Calculated properties

1. hexagonal LaCl3: PBEsol shear modulus (Hill average) 18.99 GPa, Young's modulus (Hill average) 48.51 GPa, elastic constant C11 50.55 GPa, elastic constant C12 20.35 GPa, elastic constant C13 30.82 GPa
2. InGaN2 (space group R3m), -0.5% uniaxial strain along [0001]: PBEsol shear modulus (Hill average) 69.74 GPa, Young's modulus (Hill average) 182.3 GPa, elastic constant C11 263.7 GPa, elastic constant C12 102.2 GPa, elastic constant C13 91.91 GPa